First-principles data

Zr2Ti3RuN6 in C2/m, carbon atom occupying a nitrogen lattice site (C(N)) (site 1 of 2), 16.7% C-doped
functional: GGA-PBEsol
average DOS within approximately ±0.4 eV of the Fermi level: 0.571 states/eV per atom

Cu3AsSe4 in I-42m, V substituting for Cu (site 2 of 2), 6.67% V
functional: DFT-LDA
average DOS within approximately ±0.4 eV of the Fermi level: 0.386 states/eV per atom

LaYBiTe in R3m
functional: rMS-RPBEl
average DOS within approximately ±0.4 eV of the Fermi level: 0.461 states/eV per atom

LaY2ScIn4 in R-3m
functional: HSE
average DOS within approximately ±0.4 eV of the Fermi level: 0.507 states/eV per atom

Ca5Mg in P-62m
functional: HSE12
average DOS within approximately ±0.4 eV of the Fermi level: 0.745 states/eV per atom

AlB2-type scandium diboride in P6/mmm, lead atom occupying a scandium lattice site (Pb(Sc)), 4.17% Pb-doped
functional: r2SCAN+SOC
average DOS within approximately ±0.4 eV of the Fermi level: 0.269 states/eV per atom

Cr2RhN in P-6m2, neutral vacancy on the chromium sublattice (V(Cr)), 36-atom supercell
functional: DFT-LDA
average DOS within approximately ±0.4 eV of the Fermi level: 0.972 states/eV per atom

Nb3Br8 (triniobium octabromide), neutral vacancy on the niobium sublattice (V(Nb)) in a sheet, 33-atom supercell
functional: HSE
remark: doubtful: the average over energy may be far from the value at the Fermi level itself, and can even change the other way
average DOS within approximately ±0.4 eV of the Fermi level: 0.176 states/eV per atom

W2MoVS8 in Imm2, neutral vacancy on the sulfur sublattice (v(S)) (site 4 of 4), 24-atom supercell
functional: rVV10
average DOS within approximately ±0.4 eV of the Fermi level: 0.313 states/eV per atom
near-E_F spin polarization: -3.84 %
total spin moment per cell: 0.757 μB
maximum local spin moment: 0.373 μB

Sc4Sb2AsTe in P2/m, Ti substituting for Sc (next to 2 As, 3 Sb and 1 Te), 1 in 16
functional: HSE
average DOS within approximately ±0.4 eV of the Fermi level: 0.252 states/eV per atom
near-E_F spin polarization: -0.71 %
total spin moment per cell: 1.525 μB
maximum local spin moment: 1.411 μB

Nb5Bi in C2/m
functional: GGA-PBEsol
average DOS within approximately ±0.4 eV of the Fermi level: 0.833 states/eV per atom

BaPt4In in F-43m, europium atom occupying a barium lattice site (Eu(Ba)), substitution level 1/4
functional: HSE
average DOS within approximately ±0.4 eV of the Fermi level: 0.319 states/eV per atom
near-E_F spin polarization: 12.67 %
total spin moment per cell: 6.935 μB
maximum local spin moment: 6.888 μB